{"formula": "Mg2SSe", "sg": "Pmn21", "xc": "PET-OMat-S (machine-learned potential)", "formation energy [eV/atom]": -1.33}
{"formula": "GeCr2VSe6", "sg": "R3", "xc": "MACE-MPA-0 (machine-learned potential)", "formation energy [eV/atom]": -0.43}